DFT results

r2SCAN meta-GGA predicts that the Mg-Pd-Ag-Au compound MgPdAgAu (#216) has an avg. Bader vol. (Mg) of 5.7 Å³, an avg. Bader vol. (Pd) of 20.6 Å³, an avg. Bader vol. (Ag) of 16.6 Å³ and an avg. Bader vol. (Au) of 23.6 Å³.
r2SCAN meta-GGA predicts that the lithium strontium iridium hydride LiSrIrH₆ (#216) has an avg. Bader vol. (Li) of 4.4 Å³, an avg. Bader vol. (Sr) of 17.4 Å³, an avg. Bader vol. (Ir) of 20.9 Å³ and an avg. Bader vol. (H) of 9.2 Å³.